Calculated properties

monoclinic La4Pd2Sn5 [C2/m] was studied in PET-OMAD-S (machine-learned potential), where its volume equals 26.4 Å³/atom.

Within HSE, tetragonal Co8Fe [I4/mmm] is found to have a net moment of 1.98 μB/atom.

monoclinic Br5Cs2Tl3 [C2/m] was studied in r²SCAN, where its lattice constant a equals 17.52 Å, its lattice constant b equals 4.780 Å and its lattice constant c equals 12.46 Å.

Within HSE, RaGaAs [P3m1] is found to have a calculated band gap of 0.59 eV.

Within r2SCAN+rVV10, monoclinic At8CdSn3 [Pm] is found to have a mean electron mass of 0.23 m_e.

monoclinic MoNi8W [P2/m] was studied in HSE (remark: doubtful: the cell isn't fully relaxed), where its net moment equals 0.66 μB/atom.

Lead replacing bismuth in rhombohedral AgBiCl6Li2 [R3] (1 in every 4 substituted) was studied in r2SCAN+rVV10, where its calculated widest gap near the Fermi level equals 3.151 eV and its calculated gap between filled and empty levels equals 0.000 eV.

Within PET-MAD-S 1.6+D3(BJ) (machine-learned potential), tetragonal CdSSe2Zn2 [I-4m2] is found to have a volume of 23.1 Å³/atom.

The (010) facet of monoclinic CaO8Ti2W [C2/m] (9.6 Å thick) was studied in DFT-LDA, where its ionization energy equals 7.26 eV.

A neutral Te vacancy (5-fold site) in Hf2InTe4 [P2/m] (28-atom cell) was studied in r²SCAN, where its density of states within about 0.4 eV of the Fermi level equals 0.410 states/eV per atom.

monoclinic B8FeMn [P2/m] was studied in TPSS (remark: doubtful: it includes the strain energy of another functional's geometry), where its energy of formation equals -0.23 eV/atom.

Within r²SCAN, the (100) facet of tetragonal K2NbO4Rb [I-42m] (8.9 Å thick) (remark: doubtful: it includes the strain energy of another functional's geometry) is found to have a surface energy of 0.51 J/m2.